reaction cyclo[C(CH2CH3)CH2CH2CHCH]* → EtCpH* + H* on Si-terminated NiSi2(111), EtCpH: 1-ethylcyclopentadiene by harmonic transition-state theory on optB88-vdW//rev-vdW-DF2 (remark: the same calculation in rev-vdW-DF2 missed its lab check on barriers; the barrier may be too low, as DFT didn't follow the whole path) → log10 of the forward rate constant in s⁻¹ at 200 °C 1.4, log10 of the forward rate constant in s⁻¹ at 300 °C 3.4, log10 of the forward rate constant in s⁻¹ at 400 °C 4.8, lg(k_rev/s⁻¹) at 300 °C, site-normalised, unit coverages 5.4
bond-breaking step that turns adsorbed CH3N(CH3)CH2CHN(CH3)CH3 into adsorbed CH3N(CH3)CH2CHN(CH2)CH3 plus hydrogen adatom on Al/Co-terminated CoAl(110) by harmonic transition-state theory on rev-vdW-DF2 (remark: this method missed its lab check on barriers) → log10 of the forward rate constant in s⁻¹ at 200 °C 9.4, log10 of the forward rate constant in s⁻¹ at 300 °C 10.1, log10 of the forward rate constant in s⁻¹ at 400 °C 10.6, lg(k_rev/s⁻¹) at 300 °C, site-normalised, unit coverages 4.6
splitting of adsorbed CH3CH2CHC into adsorbed CH3CHCHC and one hydrogen adatom on the silicon-terminated (210) face of TiSi (axis lengths b < c < a) by harmonic transition-state theory on optB88-vdW//rev-vdW-DF2 (remark: the same calculation in rev-vdW-DF2 missed its lab check on barriers) → log10 of the forward rate constant in s⁻¹ at 200 °C 8.9, log10 of the forward rate constant in s⁻¹ at 300 °C 9.5, log10 of the forward rate constant in s⁻¹ at 400 °C 10.0, lg(k_rev/s⁻¹) at 300 °C, site-normalised, unit coverages 9.1
CH2* → CH* + H* on Ru/Si-terminated RuSi(110) with the CsCl structure by harmonic transition-state theory on optB88-vdW//rev-vdW-DF2 (remark: the same calculation in rev-vdW-DF2 missed its lab check on barriers) → log10 of the forward rate constant in s⁻¹ at 200 °C 10.8, log10 of the forward rate constant in s⁻¹ at 300 °C 11.2, log10 of the forward rate constant in s⁻¹ at 400 °C 11.5, lg(k_rev/s⁻¹) at 300 °C, site-normalised, unit coverages 10.7
reaction Al(dmap)Cl* → AlCl* + dmap* on Al-terminated θ-CuAl2(001), dmap: 1-dimethylamino-2-propoxide by harmonic transition-state theory on r²SCAN+rVV10//rev-vdW-DF2 (remark: the same calculation in rev-vdW-DF2 missed its lab check on barriers; DFT didn't follow the whole path) → log10 of the forward rate constant in s⁻¹ at 200 °C 0.7, log10 of the forward rate constant in s⁻¹ at 300 °C 2.8, log10 of the forward rate constant in s⁻¹ at 400 °C 4.2, lg(k_rev/s⁻¹) at 300 °C, site-normalised, unit coverages 5.8
CH2CHCHC(ads) → CHCHCHC(ads) + H(ads) on Al-terminated γ-TiAl(110) by harmonic transition-state theory on optB88-vdW//rev-vdW-DF2 (remark: the same calculation in rev-vdW-DF2 missed its lab check on barriers) → log10 of the forward rate constant in s⁻¹ at 200 °C 7.8, log10 of the forward rate constant in s⁻¹ at 300 °C 8.7, log10 of the forward rate constant in s⁻¹ at 400 °C 9.3, lg(k_rev/s⁻¹) at 300 °C, site-normalised, unit coverages 1.8
the reaction Al(CH3)3Br* + MoO2Br* → Al(CH3)2Br* + MoO2(CH3)Br* on Mo(321) by harmonic transition-state theory on rev-vdW-DF2 (remark: this method missed its lab check on barriers; the program warned about an electronic state; close to its periodic image, so may depend on the cell's size; the path may rise further; only an estimate, as no saddle converged; further bonds break past the saddle) → log10 of the forward rate coefficient in s⁻¹ per surface site at 200 °C, for unit coverages of the reactants 8.4, log10 of the forward rate coefficient in s⁻¹ per surface site at 300 °C, for unit coverages of the reactants 9.1, log10 of the forward rate coefficient in s⁻¹ per surface site at 400 °C, for unit coverages of the reactants 9.6, lg(k_rev/s⁻¹) at 300 °C, site-normalised, unit coverages 2.9
CH3CHC(a) → CH2CHC(a) + H(a) on the Ir(111) facet by harmonic transition-state theory on optB88-vdW//rev-vdW-DF2 (remark: the same calculation in rev-vdW-DF2 missed its lab check on barriers) → log10 of the forward rate constant in s⁻¹ at 200 °C 4.4, log10 of the forward rate constant in s⁻¹ at 300 °C 5.9, log10 of the forward rate constant in s⁻¹ at 400 °C 6.9, lg(k_rev/s⁻¹) at 300 °C, site-normalised, unit coverages 6.4
reaction Ru(cymene)(chd)* + O* → Ru(chd)* + cyclo[C(CH(CH3)2)CH(O)CHC(CH3)CHCH]* on Ru(0001), chd: 1,3-cyclohexadiene, cymene: p-cymene by harmonic transition-state theory on optB88-vdW//rev-vdW-DF2 (remark: the same calculation in rev-vdW-DF2 missed its lab check on barriers; only an estimate, as no saddle converged) → log10 of the forward rate coefficient in s⁻¹ per surface site at 200 °C, for unit coverages of the reactants -3.6, log10 of the forward rate coefficient in s⁻¹ per surface site at 300 °C, for unit coverages of the reactants -0.8, log10 of the forward rate coefficient in s⁻¹ per surface site at 400 °C, for unit coverages of the reactants 1.2, lg(k_rev/s⁻¹) at 300 °C, site-normalised, unit coverages -10.3
the reaction Mo((CH3)3CN)2(N(CH3)2)2* → Mo(CH3C(CH2)(CH3)N)((CH3)3CN)(N(CH3)2)2* + H* on Si-terminated tetragonal MoSi2(112) by harmonic transition-state theory on r²SCAN+rVV10//rev-vdW-DF2 (remark: the same calculation in rev-vdW-DF2 missed its lab check on barriers) → log10 of the forward rate constant in s⁻¹ at 200 °C -6.1, log10 of the forward rate constant in s⁻¹ at 300 °C -2.9, log10 of the forward rate constant in s⁻¹ at 400 °C -0.6, lg(k_rev/s⁻¹) at 300 °C, site-normalised, unit coverages -8.1, log10 of the reaction probability per incident gas molecule at 300 °C 0.0
the reaction cyclo[CH(O)CHCH2CH2CHCH]* → cyclo[CH(O)CHCH2CHCHCH]* + H* on Rh(211) by harmonic transition-state theory on optB88-vdW//rev-vdW-DF2 (remark: the same calculation in rev-vdW-DF2 missed its lab check on barriers) → log10 of the forward rate constant in s⁻¹ at 200 °C 9.8, log10 of the forward rate constant in s⁻¹ at 300 °C 10.3, log10 of the forward rate constant in s⁻¹ at 400 °C 10.6, lg(k_rev/s⁻¹) at 300 °C, site-normalised, unit coverages 4.8
SiCl2SiCl3 dissociation into SiCl3 and SiCl2 on the Si-terminated (011) surface of PtSi (lattice axes b < a < c) by harmonic transition-state theory on RPBE//rev-vdW-DF2 (remark: the saddle is mainly another motion than the bond's breaking; further bonds break past the saddle) → log10 of the forward rate constant in s⁻¹ at 200 °C 1.9, log10 of the forward rate constant in s⁻¹ at 300 °C 3.7, log10 of the forward rate constant in s⁻¹ at 400 °C 5.0, lg(k_rev/s⁻¹) at 300 °C, site-normalised, unit coverages 0.8
surface reaction Ti(CH3)Cl3(ads) → Ti(CH3)Cl2(ads) + Cl(ads) on C49-TiSi2(021) with Si termination (lattice parameters a < c < b) by harmonic transition-state theory on rev-vdW-DF2 (remark: this method missed its lab check on barriers; DFT didn't follow the whole path) → log10 of the forward rate constant in s⁻¹ at 200 °C 10.9, log10 of the forward rate constant in s⁻¹ at 300 °C 11.1, log10 of the forward rate constant in s⁻¹ at 400 °C 11.3, log10 of the reaction probability per incident gas molecule at 300 °C -1.6
dissociation of adsorbed AlH2(N(CH3)3) into adsorbed AlH2 and adsorbed N(CH3)3 on Ni(111) by harmonic transition-state theory on optB88-vdW//rev-vdW-DF2 (remark: the same calculation in rev-vdW-DF2 missed its lab check on barriers; only an estimate, as no saddle converged; a reactant or product has no intact minimum; further bonds break past the saddle) → log10 of the forward rate constant in s⁻¹ at 200 °C 0.3, log10 of the forward rate constant in s⁻¹ at 300 °C 2.3, log10 of the forward rate constant in s⁻¹ at 400 °C 3.7
Ta(HBr)NBr3* → TaNBr3* + HBr* on the N-terminated ε-TaN(10-11) surface by harmonic transition-state theory on optB88-vdW//rev-vdW-DF2 (remark: the same calculation in rev-vdW-DF2 missed its lab check on barriers; the saddle has no imaginary mode on a rigid slab) → log10 of the forward rate constant in s⁻¹ at 200 °C 6.7, log10 of the forward rate constant in s⁻¹ at 300 °C 7.8, log10 of the forward rate constant in s⁻¹ at 400 °C 8.6, lg(k_rev/s⁻¹) at 300 °C, site-normalised, unit coverages -0.8
CH3CH(CH2)NC(CH3)NCH(CH3)CH3(a) → CH3CH(CH)NC(CH3)NCH(CH3)CH3(a) + H(a) on the Co(0001) facet by harmonic transition-state theory on optB88-vdW//rev-vdW-DF2 (remark: the same calculation in rev-vdW-DF2 missed its lab check on barriers) → log10 of the forward rate constant in s⁻¹ at 200 °C 8.4, log10 of the forward rate constant in s⁻¹ at 300 °C 9.3, log10 of the forward rate constant in s⁻¹ at 400 °C 10.0, lg(k_rev/s⁻¹) at 300 °C, site-normalised, unit coverages 7.4